Computed values

Q: What does PBE give for gamma-cuprous bromide (1 1 0) (slab thickness = 4.0 Å)?
A: The E$_{surf}$ is 0.0 J/m².

Q: What does PET-OMat-S (machine-learned potential) give for trigonal GaBAs$_2$ (11$\bar{2}$0) (P3m1) (slab thickness = 7.4 Å)?
A: The E$_{surf}$ is 0.3 J/m².

Task: estimate the PBEsol result for the (11-20) surface of GaAlBi2 (P3m1) (11.2 Å film).
Answer: E$_{surf}$ 0.4 J/m²

Task: estimate the rev-vdW-DF2 result for orthorhombic ordered Sn$_{0.5}$Si$_{0.5}$O$_2$ (0 1 0) (Cmmm) (slab thickness = 6.4 Å) (remark: doubtful: it includes the strain energy of another functional's geometry).
Answer: E$_{surf}$ 1.2 J/m²